| Compound | Space group | Theory | Result |
|---|---|---|---|
| NbV5Ir2 | P-4m2, #115 | r2SCAN | electric field gradient Vzz at Nb 12.3 ×10²¹ V/m²; niobium electric field gradient (EFG) asymmetry parameter 0.00; modulus of the niobium nuclear quadrupole coupling e²Qq/h 94.9 MHz; highest NQR transition frequency for Nb 15.8 MHz |
| MnPd2Ag | P4/mmm | r2SCAN | electric field gradient Vzz at Mn -1.11 ×10²¹ V/m²; manganese electric field gradient (EFG) asymmetry parameter 0.00; modulus of the manganese nuclear quadrupole coupling e²Qq/h 8.89 MHz; highest NQR transition frequency for Mn 2.67 MHz; electric field gradient Vzz at Pd -4.66 ×10²¹ V/m²; palladium electric field gradient (EFG) asymmetry parameter 0.55 |